compound  symmetry  case  method  remark  net magnetic moment [μB/atom]  measured
chromium cobalt arsenide CrCoAs  P4/nmm, no. 129  under biaxial strain of +4.5% in the (001) plane  DFT (LDA)  -  0.68  -
K2NiF4  I4/mmm  +2.25% shear strain between [100] and [001]  DFT-PBEsol  -  0.00  -
VSnS4  Cmmm  at 1.5 GPa  DFT (LDA)  -  0.15  -
lanthanum iron aluminum oxide La2FeAlO6  P4/mmm, no. 123  at p = 3 GPa  DFT-PBE  doubtful  0.23  -
erbium aluminum nitride Er3AlN  Pm-3m, no. 221  -  DFT-PBEsol  -  1.59  -
tungsten titanium vanadium oxide WTi2VO8  Pmmm, no. 47  -  WC  -  0.15  -
barium europium silicide Ba2Eu3Si7  P-62m, no. 189  -  PBE+U  -  0.00  -
molybdenum iron nickel phosphide MoFeNi2P2  Amm2, no. 38  under biaxial strain of -1% in the (001) plane  DFT-PBEsol  -  0.28  -
bcc Fe  -  -  DFT-PBEsol  -  2.13  saturation moment per atom = 2.2 μB (bcc, 0 K)
Sb2TaOsO8  I-4, no. 82  -  RPBE  -  0.06  -
VMoS2Se2  P-6m2, no. 187  under biaxial strain of +2.4% in the (0001) plane  PBE+D3(BJ)  -  0.15  -
Fe2PtNi9 intermetallic  P4/mmm, no. 123  +3% biaxial strain in (001), no Poisson relaxation  vdW-DF-C09  -  0.95  -
Ru2PtCuAl2 intermetallic  P4mm, no. 99  -  DFT-PBE  not the ground state  0.24  -
titanium tantalum oxide TiTaO4  Cmmm, no. 65  under biaxial strain of -0.5% in the (100) plane  DFT (LDA)  -  0.00  -
cesium potassium manganese oxide Cs4K2Mn2O7  P2_1/c, no. 14  -  DFT-r2SCAN  -  0.40  -
MnCoSn2 intermetallic  P2/m, no. 10  -  DFT-r2SCAN  -  0.98  -